First-principles data

Pd2AuAgSn [P3m1] by MACE-MPA-0 (machine-learned potential) → shear modulus (Hill average) 22.63 GPa, Young's modulus (Hill average) 62.56 GPa, elastic constant C11 123.4 GPa, elastic constant C12 84.80 GPa, elastic constant C13 56.68 GPa, elastic constant C33 155.6 GPa
BaHfPb2O6 [P4mm] by HSE06 → calculated smallest direct gap 2.673 eV
NiNb [P21/m], on the lattice of NiHf by AM05 → density of states within about 0.2 eV of the Fermi level 1.115 states/eV per atom, mean Fermi velocity 1.926 10⁵ m/s
ordered Ta₀.₅Nb₀.₅Mo [F4̄3m] by PBEsol → volume 16.3 Å³ per atom